Computed values

r2SCAN+rVV10 predicts that Cs2RbUS4 [P2/m] has an electron m* (∥ b) of 7.8 mₑ.
DFT-r2SCAN predicts that LiSeF5 [Cc] has a me* at 4° from [101] of 1.4 mₑ, a me* at 18° from [10−1] of 9.3 mₑ and an electron m* (∥ b) of 23 mₑ.
DFT-r2SCAN gives NaMg2IO6 [Pnnm] a me*[100] of 0.50 mₑ, an electron effective mass along [001] of 0.52 mₑ and an electron m* (∥ b) of 0.68 mₑ.
r2SCAN+U gives V3O2F5 [Immm] an electron m* (∥ b) of 0.69 mₑ and a me*[100] of 2.8 mₑ.
r2SCAN+rVV10 predicts that C5H7Cl2N5 [Pnma] has an electron effective mass along [001] of 2.1 mₑ, a me*[100] of 2.2 mₑ and an electron m* (∥ b) of 3.8 mₑ.
r2SCAN+rVV10 gives K6OSe2 [P-3m1] an ab-plane effective electron mass of 0.36 mₑ and an electron effective mass along [001] of 0.34 mₑ.
r2SCAN+rVV10 gives In5P3S3 [Pmm2] a me*[100] of 0.15 mₑ, an electron effective mass along [001] of 0.16 mₑ and an electron m* (∥ b) of 0.17 mₑ.
r2SCAN+rVV10 gives RbK3Na2Br6 [C2/m] an electron m* at 15° relative to the a–b plane normal of 0.37 mₑ and an electron effective mass perpendicular to that direction of 0.38 mₑ.
r2SCAN+rVV10 predicts that NaInSnSe4 [I-4] has an ab-plane effective electron mass of 0.28 mₑ and an electron effective mass along [001] of 0.39 mₑ.
r2SCAN+U gives AgMgCrCl6 [P-31c] an ab-plane effective electron mass of 5.9 mₑ and an electron effective mass along [001] of 2.6 mₑ.
r2SCAN+rVV10 predicts that C14H14N2O6Sn [C2/c] has an effective electron mass at 6° to the a* axis of 21 mₑ and an electron m* (∥ b) of 23 mₑ.
DFT-r2SCAN predicts that SrGeOSe2 [P212121] has an electron m* (∥ b) of 0.38 mₑ, an electron effective mass along [001] of 0.38 mₑ and a me*[100] of 0.47 mₑ.
DFT-r2SCAN predicts that Na3Am2(BO3)3 [Amm2] has a me*[100] of 4.1 mₑ.
DFT-r2SCAN predicts that K3Mg2NpS6 [C2/m] has an electron m* (∥ b) of 3.6 mₑ and a me*[100] of 8.7 mₑ.
r2SCAN+rVV10 predicts that Cs2AgRuCl6 [P-3m1] has an ab-plane effective electron mass of 2.8 mₑ and an electron effective mass along [001] of 1.7 mₑ.
r2SCAN+rVV10 predicts that C14H14FeO7 [P2_1] has an electron m* (∥ b) of 4.6 mₑ and a me*[100] of 46 mₑ.
r2SCAN+rVV10 gives LaSnTe3 [C2/m] an electron m* at 29° relative to the a–b plane normal of 0.10 mₑ, an electron m* (∥ b) of 0.73 mₑ and a me* at 8° from [10−1] of 1.3 mₑ.
DFT-r2SCAN gives Rb3GaO3 [C2/m] a me* at 10° from [101] of 0.37 mₑ, an electron m* (∥ b) of 0.38 mₑ and a me* at 5° from [10−1] of 0.45 mₑ.
r2SCAN+rVV10 predicts that ordered Cs0.5Rb0.5GdTe2 [P-6m2] has an ab-plane effective electron mass of 0.55 mₑ and an electron effective mass along [001] of 0.75 mₑ.
r2SCAN+U+rVV10 gives Ni(NH3)2C2O4 [C2/c] an electron effective mass along [001] of 2.1 mₑ and an electron m* (∥ b) of 5.3 mₑ.
r2SCAN+U predicts that K2NaCrO4 [I-4] has an ab-plane effective electron mass of 12 mₑ and an electron effective mass along [001] of 9.4 mₑ.
DFT-r2SCAN predicts that Zn4MnSe5 [Cm] has an electron m* (∥ b) of 0.17 mₑ, a me* at 12° from [101] of 0.18 mₑ and a me* at 7° from [10−1] of 0.19 mₑ.
DFT-r2SCAN gives CdZn2(BO3)2 [P1] a me* at 17° from [1−1−1] of 0.41 mₑ and an electron effective mass perpendicular to that direction of 0.42 mₑ.
r2SCAN+rVV10 predicts that C18H12Br2 [P2_1/c] has a me*[100] of 0.82 mₑ, an electron effective mass perpendicular to the ab plane of 3.3 mₑ and an electron m* (∥ b) of 7.0 mₑ.